[PBEsol] Gd3ScO (Pm-3m), -2.4% biaxial strain in the (001) plane (remark: not the ground state): density of states within about 0.2 eV of the Fermi level = 0.978 states/eV per atom, spin polarisation near the Fermi level = -25.76 %, largest spin moment on one atom = 6.970 μB, energy relative to the unstrained cell = 9.906 meV/atom, mean in-plane stress, positive in tension = -3.148 GPa
[r2SCAN+SOC] LaNi2P2 (I4/mmm), (001)-plane biaxial strain: +2%, cell clamped out of plane: density of states within about 0.2 eV of the Fermi level = 0.417 states/eV per atom, energy relative to the unstrained cell = 11.92 meV/atom, mean in-plane stress, positive in tension = 5.830 GPa
[LDA] NiAs-type SnCu, (0001) in-plane biaxial strain of +2%: density of states within about 0.2 eV of the Fermi level = 0.335 states/eV per atom, mean Fermi velocity = 11.71 10⁵ m/s
[PBEsol] Hf7Ir (I4/mmm): density of states within about 0.2 eV of the Fermi level = 1.230 states/eV per atom, shear modulus (Hill average) = 46.57 GPa, Young's modulus (Hill average) = 124.6 GPa, elastic constant C11 = 196.8 GPa, elastic constant C12 = 82.52 GPa, elastic constant C13 = 107.8 GPa